First-principles data

Q: What does revPBE give for Ga at the Si position in MoNiSi (F-43m, No. 216) (25% Ga)?
A: The density of states within about 0.4 eV of the Fermi level is 1.057 states/eV per atom, the spin polarisation near the Fermi level is 23.54 %, the net spin moment of the cell is 4.983 μB and the largest spin moment on one atom is 0.918 μB.

Q: What does PW91 give for Ga at the Al position in Co2AlSi2 (P-3m1, No. 164) (1 in 6)?
A: The density of states within about 0.4 eV of the Fermi level is 0.330 states/eV per atom.

Q: What does DFT (PBEsol) give for NbSiC2 (P3m1)?
A: The density of states within about 0.4 eV of the Fermi level is 0.288 states/eV per atom.

Task: estimate the revPBE result for the (11-20) CdZnS2 surface (P3m1, No. 156) (7.9 Å film).
Answer: ionization energy 6.10 eV